DFT-r2SCAN predicts that the W_i defect in HfSiO4 in I41/amd (remark: this charge state isn't settled) has a tungsten Bader net charge at a total defect charge of +4 of 2.33 e.